Computed values

crystal, symmetry, case, functional, result
V4CuO11, Cm, -, r²SCAN+U with independent particles and r²SCAN+U's gap, spread of the onset of absorption between polarisations 0.25 eV; electronic permittivity by independent particles 6.88; absorption coefficient at 589 nm 4.58 per μm; limiting solar efficiency of a film 50 nm thick 11.1 %
VHfO4, C2/m, -, r²SCAN+U with independent particles and r²SCAN+U's gap, spread of the onset of absorption between polarisations 0.37 eV; electronic permittivity by independent particles 4.91; absorption coefficient at 589 nm 2.95 per μm; limiting solar efficiency of a film 30 nm thick 3.31 %
AlIn2N3, Cmc21, -, r²SCAN+rVV10 with independent particles and HSE06's gap, spread of the onset of absorption between polarisations 0.05 eV; electronic permittivity by independent particles 5.53; absorption coefficient at 589 nm 0.46 per μm
HgAg2SiTe4, I-4, -, r²SCAN+rVV10 with independent particles and HSE06's gap, spread of the onset of absorption between polarisations 0.01 eV; electronic permittivity by independent particles 9.93; limiting solar efficiency of a film 500 nm thick 31.5 %; absorption coefficient at 589 nm 13.90 per μm
freieslebenite PbAgSbS3, -, "gap: HSE06, wavelength: 589, thickness: 500", r²SCAN+rVV10 with independent particles and HSE06's gap, spread of the onset of absorption between polarisations 0.15 eV; absorption coefficient at 589 nm 1.10 per μm; limiting solar efficiency of a film 500 nm thick 19.6 %; electronic permittivity by independent particles 9.65
HgCu2GeSeS3, Cm, -, r²SCAN with independent particles and HSE06's gap, spread of the onset of absorption between polarisations 0.05 eV; electronic permittivity by independent particles 9.29; limiting solar efficiency of a film 500 nm thick 30.4 %; absorption coefficient at 589 nm 11.00 per μm
ordered Cd0.75Zn0.25Se, P-43m, "gap: HSE06, wavelength: 193, thickness: 500", r²SCAN+rVV10 with independent particles and HSE06's gap, spread of the onset of absorption between polarisations 0.00 eV; absorption coefficient at 193 nm 138.28 per μm; limiting solar efficiency of a film 500 nm thick 27.7 %; electronic permittivity by independent particles 6.20
strontium pyroborate (Sr2B2O5), P21/c, "gap: HSE06, wavelength: 589, thickness: 500", r²SCAN with independent particles and HSE06's gap, spread of the onset of absorption between polarisations 0.80 eV; absorption coefficient at 589 nm 0.00 per μm; limiting solar efficiency of a film 500 nm thick 0.0 %; electronic permittivity by independent particles 2.68; Abbe number 65.8
pyrochlore lanthanum hafnate, Fd-3m, "gap: HSE06, wavelength: 589, thickness: 500", r²SCAN with independent particles and HSE06's gap, spread of the onset of absorption between polarisations 0.00 eV; absorption coefficient at 589 nm 0.00 per μm; limiting solar efficiency of a film 500 nm thick 0.0 %; electronic permittivity by independent particles 4.00; Abbe number 45.5
NbTmCa2O6, Imm2, "gap: HSE06, wavelength: 193, thickness: 500", r²SCAN with independent particles and HSE06's gap, spread of the onset of absorption between polarisations 0.14 eV; absorption coefficient at 193 nm 70.77 per μm; limiting solar efficiency of a film 500 nm thick 0.0 %; electronic permittivity by independent particles 3.84; Abbe number 32.6
TaCu3TeS3, R3m, -, r²SCAN+rVV10 with independent particles and HSE06's gap, spread of the onset of absorption between polarisations 0.05 eV; electronic permittivity by independent particles 7.02; limiting solar efficiency of a film 500 nm thick 3.4 %; absorption coefficient at 589 nm 0.00 per μm
terbium disulfide (TbS2), P21/c, "gap: HSE06, wavelength: 633, thickness: 500", r²SCAN+rVV10 with independent particles and HSE06's gap, spread of the onset of absorption between polarisations 0.20 eV; absorption coefficient at 633 nm 0.04 per μm; limiting solar efficiency of a film 500 nm thick 4.0 %; electronic permittivity by independent particles 8.45